Computed values

According to r2SCAN, an O atom (bonded to 4 In and 1 Zn; 3.65 Å from the defect) at an O vacancy (charge +2; the missing O was bonded to 2 Ga and 1 Zn; nearest metals Zn at 2.1 Å, Ga at 2.3 Å, Ga at 2.8 Å, Zn at 3.1 Å and In at 3.1 Å) in a-In–Ga–Zn–O with cation ratio In:Ga:Zn = 2:1:2 (remark: such values missed their lab check; a learned potential made the glass) has an oxygen-17 quadrupolar coupling C_Q of -2.14 MHz and a η_Q of 0.69.
According to HSE06 on r2SCAN geometries, an O atom (bonded to 2 In and 2 Zn; 2.93 Å from the defect) at interstitial H (charge -1; as H on metal; nearest metals In at 1.7 Å, In at 2.1 Å, In at 3.1 Å, Ga at 3.2 Å and Ga at 3.4 Å) in a-In–Ga–Zn–O with cation ratio In:Ga:Zn = 4:1:1 (remark: such values missed their lab check; a learned potential made the glass; usually not the lowest form at this charge) has an oxygen-17 quadrupolar coupling C_Q of 2.51 MHz.
According to HSE06 on r2SCAN geometries, an O atom (bonded to 1 In and 2 Ga; 3.08 Å from the defect) at an O vacancy (charge 0; the missing O was bonded to 1 In and 3 Ga; nearest metals In at 1.8 Å, Ga at 1.9 Å, Ga at 2.3 Å, Ga at 2.3 Å and Ga at 3.2 Å) in a-In-Ga-O (cation ratio In:Ga = 1:2) (remark: such values missed their lab check; a learned potential made the glass) has an oxygen-17 quadrupolar coupling C_Q of 5.81 MHz.
At the HSE06 on r2SCAN geometries level, an O atom (bonded to 2 In and 1 Ga; 3.19 Å from the defect) at an O vacancy holding two H (charge +2; as one H on metal and a hydroxyl; the missing O was bonded to 1 In and 2 Ga; nearest metals Ga at 2.0 Å, In at 2.0 Å, Ga at 2.5 Å, Zn at 3.5 Å and Ga at 3.5 Å) in amorphous In-Ga-Zn oxide (In:Ga:Zn = 2:3:1) (remark: such values missed their lab check; a learned potential made the glass) shows an oxygen-17 quadrupolar coupling C_Q of 5.39 MHz.
At the r2SCAN with semicore states level, an O atom (bonded to 3 In at 2.05 to 2.09 Å) in a-In-Ga-O (cation ratio In:Ga = 1:1) (pristine, quenched model 4) (remark: such values missed their lab check; a learned potential made the glass) shows an oxygen-17 quadrupolar coupling C_Q of 4.33 MHz.
According to HSE06 on r2SCAN geometries, an O atom (bonded to 3 Ga; 3.13 Å from the defect) at an O vacancy (charge 0; the missing O was bonded to 1 In and 2 Ga; nearest metals In at 1.5 Å, Ga at 1.8 Å, Ga at 2.5 Å, Ga at 3.4 Å and Ga at 3.7 Å) in a-In-Ga-O (cation ratio In:Ga = 1:5) (remark: such values missed their lab check; a learned potential made the glass) has an oxygen-17 quadrupolar coupling C_Q of 7.01 MHz.
At the r2SCAN level, an O atom (bonded to 2 In and 1 Zn; 2.81 Å from the defect) at interstitial H (charge -1; as H on metal; nearest metals In at 2.0 Å, In at 2.0 Å, Zn at 2.4 Å, Zn at 2.8 Å and In at 3.6 Å) in a-In–Ga–Zn–O with cation ratio In:Ga:Zn = 5:1:3 (remark: such values missed their lab check; a learned potential made the glass; usually not the lowest form at this charge) shows an oxygen-17 quadrupolar coupling C_Q of 5.81 MHz and a η_Q of 0.67.
According to r2SCAN with semicore states, an O atom (bonded to 2 In and 2 Ga at 1.88 to 2.31 Å) in a-In-Ga-O (cation ratio In:Ga = 3:1) (pristine, quenched model 1) (remark: such values missed their lab check; a learned potential made the glass) has an oxygen-17 quadrupolar coupling C_Q of 2.60 MHz.